Calculated properties

trirutile WV2O6, Ag_W, site fraction 1/4 by DFT-HSE06 → substitution energy 7.01 eV
rock-salt SnSe, Be_Sn, site fraction 1/27 by r²SCAN+rVV10 (remark: doubtful: it includes the strain energy of another functional's geometry) → substitution energy 0.48 eV
K3Au3As2 [R-3m, no. 166], Mg_Au, site fraction 1/12 by DFT-r2SCAN → substitution energy 0.28 eV
Mg8YAg4 [C2/m, no. 12], Zn_Mg (12-fold site), site fraction 1/16 by DFT-PBEsol → substitution energy -0.07 eV
Pd9NiIn2 [P4/mmm], Ag substituting for Pd (site 3 of 4), 1 in 18 by TM (remark: doubtful: it includes the strain energy of another functional's geometry) → substitution energy 0.34 eV
PdAgSn4 [P4/mmm, no. 123], Ge_Sn, site fraction 1/16 by DFT-HSE06 → substitution energy 0.44 eV
Mo7CrN8 [P3m1, no. 156], Bi_Mo (site 3 of 3), site fraction 1/14 by DFT-PBEsol → substitution energy 6.83 eV
YV6Sn6 [P6/mmm, no. 191], Sb_Sn (6-fold site), site fraction 1/18 by vdW-DF2 (remark: doubtful: it includes the strain energy of another functional's geometry) → substitution energy -0.09 eV